{"formula": "amorphous In-Ga oxide (In:Ga = 2:1)", "case": "O atom (bonded to 1 In and 2 Ga; 2.92 Å from the defect) at interstitial H (charge -1; as H on metal; nearest metals In at 1.8 Å, Ga at 2.5 Å, Ga at 2.8 Å, Ga at 2.9 Å and Ga at 3.0 Å)", "xc": "LAK on r2SCAN geometries", "remark": "such values missed their lab check; a learned potential made the glass; usually not the lowest form at this charge; includes a lasting rearrangement of the glass", "quadrupole coupling C_Q of ¹⁷O [MHz]": 4.27}
{"formula": "a-InZnO (In:Zn = 1:2)", "case": "O atom (bonded to 1 In and 3 Zn; 3.37 Å from the defect) at an O vacancy holding two H (charge 0; as two H on metals; the missing O was bonded to 2 In and 2 Zn; nearest metals In at 2.1 Å, Zn at 2.2 Å, Zn at 2.4 Å, In at 2.8 Å and Zn at 3.0 Å)", "xc": "LAK on r2SCAN geometries", "remark": "such values missed their lab check; a learned potential made the glass; includes a lasting rearrangement of the glass", "quadrupole coupling C_Q of ¹⁷O [MHz]": 3.10}
{"formula": "a-GaZnO (Ga:Zn = 1:1)", "case": "O atom (bonded to 1 Ga and 2 Zn; 3.98 Å from the defect) at an O vacancy (charge +2; the missing O was bonded to 2 Ga and 1 Zn; nearest metals Ga at 1.8 Å, Zn at 2.5 Å, Ga at 2.6 Å, Ga at 2.7 Å and Ga at 3.4 Å)", "xc": "r²SCAN", "remark": "such values missed their lab check; a learned potential made the glass; includes a lasting rearrangement of the glass", "quadrupole coupling C_Q of ¹⁷O [MHz]": -4.52, "field-gradient asymmetry η": 0.88}
{"formula": "amorphous In-Ga-Zn oxide (In:Ga:Zn = 3:1:1)", "case": "O atom (bonded to 2 In and 1 Ga; to 1 In and 2 Ga without the defect; 2.44 Å from the defect) at interstitial H (charge +1; as a hydroxyl; nearest metals Zn at 2.3 Å, Zn at 2.5 Å, In at 2.6 Å, In at 2.8 Å and In at 2.8 Å)", "xc": "HSE06 on r2SCAN geometries", "remark": "such values missed their lab check; a learned potential made the glass; includes a lasting rearrangement of the glass", "quadrupole coupling C_Q of ¹⁷O [MHz]": 5.87}
{"formula": "a-InGaO (In:Ga = 1:2)", "case": "O atom (bonded to 1 In and 2 Ga at 1.86 to 2.13 Å), defect-free, quenched sample 3", "xc": "r²SCAN", "remark": "such values missed their lab check; a learned potential made the glass", "quadrupole coupling C_Q of ¹⁷O [MHz]": 2.17, "field-gradient asymmetry η": 0.84}
{"formula": "a-InZnO (In:Zn = 2:1)", "case": "O atom (bonded to 4 In; 3.61 Å from the defect) at an O vacancy holding one H (charge +1; as H on metal; the missing O was bonded to 3 In and 1 Zn; nearest metals In at 2.3 Å, In at 2.4 Å, In at 2.4 Å, Zn at 2.7 Å and In at 2.9 Å)", "xc": "LAK on r2SCAN geometries", "remark": "such values missed their lab check; a learned potential made the glass; the structure isn't a minimum in HSE06; includes a lasting rearrangement of the glass", "quadrupole coupling C_Q of ¹⁷O [MHz]": 1.83}
{"formula": "a-InZnO (In:Zn = 1:5)", "case": "O atom (bonded to 4 Zn at 1.95 to 2.01 Å), defect-free, quenched sample 4", "xc": "r²SCAN", "remark": "such values missed their lab check; a learned potential made the glass", "quadrupole coupling C_Q of ¹⁷O [MHz]": -1.23, "field-gradient asymmetry η": 0.29}
{"formula": "a-GaZnO (Ga:Zn = 5:1)", "case": "O atom (bonded to 3 Ga; 3.55 Å from the defect) at interstitial H (charge +1; as a hydroxyl; nearest metals Ga at 2.4 Å, Ga at 2.4 Å, Ga at 2.5 Å, Ga at 2.9 Å and Zn at 3.1 Å)", "xc": "r²SCAN", "remark": "such values missed their lab check; a learned potential made the glass", "quadrupole coupling C_Q of ¹⁷O [MHz]": 4.76, "field-gradient asymmetry η": 0.58}
{"formula": "amorphous Ga2O3", "case": "O atom (bonded to 3 Ga at 1.88 to 1.96 Å), defect-free, quenched sample 8", "xc": "HSE06 on r2SCAN geometries", "remark": "such values missed their lab check; a learned potential made the glass", "quadrupole coupling C_Q of ¹⁷O [MHz]": 3.33}
{"formula": "amorphous InGaZnO₄ generated with a cooling rate of 3 K/ps", "case": "O atom (bonded to 3 In and 1 Ga at 2.03 to 2.21 Å), defect-free, quenched sample 6", "xc": "HSE06 on r2SCAN geometries", "remark": "such values missed their lab check; a learned potential made the glass", "quadrupole coupling C_Q of ¹⁷O [MHz]": 2.15}
{"formula": "amorphous oxide with a metal composition of In:Ga:Zn = 1:4:1", "case": "O atom (bonded to 3 Ga; 1.60 Å from the defect) at interstitial H (charge +1; as a hydroxyl; nearest metals Ga at 2.3 Å, Ga at 2.4 Å, Ga at 2.7 Å, Ga at 3.0 Å and Ga at 3.0 Å)", "xc": "r²SCAN", "remark": "such values missed their lab check; a learned potential made the glass", "quadrupole coupling C_Q of ¹⁷O [MHz]": 3.38, "field-gradient asymmetry η": 0.60}
{"formula": "a-InZnO (In:Zn = 5:1)", "case": "O atom (bonded to 2 In and 2 Zn; 3.42 Å from the defect) at an O vacancy (charge +2; the missing O was bonded to 3 In and 1 Zn; nearest metals Zn at 1.3 Å, In at 2.3 Å, In at 2.4 Å, In at 2.9 Å and Zn at 3.2 Å)", "xc": "LAK on r2SCAN geometries", "remark": "such values missed their lab check; a learned potential made the glass; includes a lasting rearrangement of the glass", "quadrupole coupling C_Q of ¹⁷O [MHz]": 2.30}
{"formula": "amorphous In-Ga-Zn oxide (In:Ga:Zn = 2:1:3)", "case": "O atom (bonded to 1 In, 1 Ga and 2 Zn at 1.85 to 2.26 Å), defect-free, quenched sample 6", "xc": "r²SCAN", "remark": "such values missed their lab check; a learned potential made the glass; the sign means little, as η is near 1", "quadrupole coupling C_Q of ¹⁷O [MHz]": 2.06, "field-gradient asymmetry η": 0.98}
{"formula": "amorphous In-Ga-Zn oxide (In:Ga:Zn = 4:1:1)", "case": "O atom (bonded to 2 In and 2 Zn; 3.08 Å from the defect) at interstitial H (charge -1; as a hydroxyl; nearest metals Zn at 2.3 Å, In at 2.6 Å, In at 2.6 Å, Zn at 2.9 Å and In at 3.0 Å)", "xc": "LAK on r2SCAN geometries", "remark": "such values missed their lab check; a learned potential made the glass; it may ionize in a larger cell; metals trap two of the electrons, and in HSE06 such forms are almost never as stable as charge +1", "quadrupole coupling C_Q of ¹⁷O [MHz]": -2.84}
{"formula": "a-InGaO (In:Ga = 1:1)", "case": "O atom (bonded to 1 In and 3 Ga at 1.84 to 2.23 Å), defect-free, quenched sample 8", "xc": "HSE06 on r2SCAN geometries", "remark": "such values missed their lab check; a learned potential made the glass", "quadrupole coupling C_Q of ¹⁷O [MHz]": 1.75}
{"formula": "amorphous oxide with a metal composition of In:Ga:Zn = 2:1:2", "case": "O atom (bonded to 1 In and 2 Ga; 3.02 Å from the defect) at an O vacancy (charge +2; the missing O was bonded to 2 In, 1 Ga and 1 Zn; nearest metals Zn at 2.0 Å, Ga at 2.5 Å, In at 2.6 Å, In at 2.7 Å and Ga at 2.8 Å)", "xc": "HSE06 on r2SCAN geometries", "remark": "such values missed their lab check; a learned potential made the glass", "quadrupole coupling C_Q of ¹⁷O [MHz]": 5.54}
{"formula": "amorphous oxide with a metal composition of In:Ga:Zn = 1:2:1", "case": "O atom (bonded to 1 In and 2 Ga at 1.82 to 2.14 Å), defect-free, quenched sample 8", "xc": "r²SCAN", "remark": "such values missed their lab check; a learned potential made the glass", "quadrupole coupling C_Q of ¹⁷O [MHz]": 4.53, "field-gradient asymmetry η": 0.52}
{"formula": "amorphous oxide with a metal composition of In:Ga:Zn = 2:3:1", "case": "O atom (bonded to 2 In and 1 Ga; to 2 In and 2 Ga without the defect; 2.44 Å from the defect) at an O vacancy holding two H (charge 0; as two H on metals; the missing O was bonded to 2 In and 2 Ga; nearest metals Ga at 2.2 Å, In at 2.3 Å, In at 2.4 Å, Ga at 2.5 Å and In at 3.4 Å)", "xc": "LAK on r2SCAN geometries", "remark": "such values missed their lab check; a learned potential made the glass; the sign means little, as η is near 1", "quadrupole coupling C_Q of ¹⁷O [MHz]": -3.44}
{"formula": "a-InGaO (In:Ga = 1:5)", "case": "O atom (bonded to 3 Ga; 3.15 Å from the defect) at an O vacancy (charge +2; the missing O was bonded to 1 In and 2 Ga; nearest metals In at 2.3 Å, Ga at 2.5 Å, Ga at 2.9 Å, Ga at 3.1 Å and Ga at 3.3 Å)", "xc": "r²SCAN", "remark": "such values missed their lab check; a learned potential made the glass; includes a lasting rearrangement of the glass", "quadrupole coupling C_Q of ¹⁷O [MHz]": 6.07, "field-gradient asymmetry η": 0.14}
{"formula": "amorphous oxide with a metal composition of In:Ga:Zn = 1:1:4", "case": "O atom (bonded to 1 In, 2 Ga and 1 Zn at 1.89 to 2.31 Å), defect-free, quenched sample 5", "xc": "r²SCAN", "remark": "such values missed their lab check; a learned potential made the glass; the sign means little, as η is near 1", "quadrupole coupling C_Q of ¹⁷O [MHz]": 1.56, "field-gradient asymmetry η": 0.93}
{"formula": "amorphous In-Zn oxide (In:Zn = 1:3)", "case": "O atom (bonded to 1 In and 3 Zn; 3.43 Å from the defect) at an O vacancy (charge +2; the missing O was bonded to 4 Zn; nearest metals Zn at 1.8 Å, Zn at 1.9 Å, Zn at 2.0 Å, Zn at 2.1 Å and Zn at 3.0 Å)", "xc": "HSE06 on r2SCAN geometries", "remark": "such values missed their lab check; a learned potential made the glass; the sign means little, as η is near 1", "quadrupole coupling C_Q of ¹⁷O [MHz]": -2.38}
{"formula": "a-GaZnO (Ga:Zn = 2:1)", "case": "O atom (bonded to 3 Zn at 1.83 to 1.89 Å), defect-free, quenched sample 6", "xc": "HSE06 on r2SCAN geometries", "remark": "such values missed their lab check; a learned potential made the glass", "quadrupole coupling C_Q of ¹⁷O [MHz]": 4.14}
{"formula": "a-GaZnO (Ga:Zn = 1:5)", "case": "O atom (bonded to 1 Ga and 3 Zn; 3.65 Å from the defect) at interstitial H (charge +1; as a hydroxyl; nearest metals Zn at 2.5 Å, Zn at 2.6 Å, Zn at 2.6 Å, Zn at 2.7 Å and Zn at 2.7 Å)", "xc": "r²SCAN", "remark": "such values missed their lab check; a learned potential made the glass; includes a lasting rearrangement of the glass", "quadrupole coupling C_Q of ¹⁷O [MHz]": 3.12, "field-gradient asymmetry η": 0.64}
{"formula": "amorphous oxide with a metal composition of In:Ga:Zn = 5:1:6", "case": "O atom (bonded to 1 In, 1 Ga and 2 Zn; 2.19 Å from the defect) at interstitial H (charge +1; as a hydroxyl; nearest metals Zn at 2.4 Å, Ga at 2.6 Å, Zn at 2.6 Å, Zn at 2.7 Å and In at 2.8 Å)", "xc": "LAK on r2SCAN geometries", "remark": "such values missed their lab check; a learned potential made the glass", "quadrupole coupling C_Q of ¹⁷O [MHz]": -2.96}
{"formula": "amorphous In2O3", "case": "O atom (bonded to 3 In at 2.07 to 2.11 Å) (the higher in coupling of 2 such), defect-free, quenched sample 7", "xc": "r²SCAN", "remark": "such values missed their lab check; a learned potential made the glass", "quadrupole coupling C_Q of ¹⁷O [MHz]": 4.79, "field-gradient asymmetry η": 0.41}
{"formula": "amorphous oxide with a metal composition of In:Ga:Zn = 1:3:6", "case": "O atom (bonded to 1 In, 1 Ga and 2 Zn; 3.52 Å from the defect) (the higher in coupling of 2 such) at interstitial H (charge +1; as a hydroxyl; nearest metals Ga at 2.4 Å, Ga at 2.5 Å, Zn at 2.8 Å, In at 3.4 Å and Zn at 3.5 Å)", "xc": "HSE06 on r2SCAN geometries", "remark": "such values missed their lab check; a learned potential made the glass", "quadrupole coupling C_Q of ¹⁷O [MHz]": -2.09}
{"formula": "amorphous oxide with a metal composition of In:Ga:Zn = 10:1:1", "case": "O atom (bonded to 3 Ga and 1 Zn; to 2 Ga and 1 Zn without the defect; 2.70 Å from the defect) at interstitial H (charge -1; as a hydroxyl; nearest metals Zn at 2.5 Å, In at 2.6 Å, In at 2.8 Å, In at 2.9 Å and In at 3.3 Å)", "xc": "HSE06 on r2SCAN geometries", "remark": "such values missed their lab check; a learned potential made the glass; it may ionize in a larger cell; metals trap two of the electrons, and in HSE06 such forms are almost never as stable as charge +1", "quadrupole coupling C_Q of ¹⁷O [MHz]": -3.85}
{"formula": "amorphous oxide with a metal composition of In:Ga:Zn = 1:1:2", "case": "O atom (bonded to 1 Ga and 3 Zn; 3.42 Å from the defect) at interstitial H (charge +1; as a hydroxyl; nearest metals Zn at 2.4 Å, Zn at 2.6 Å, Ga at 2.6 Å, In at 2.8 Å and Ga at 2.8 Å)", "xc": "HSE06 on r2SCAN geometries", "remark": "such values missed their lab check; a learned potential made the glass", "quadrupole coupling C_Q of ¹⁷O [MHz]": 3.85}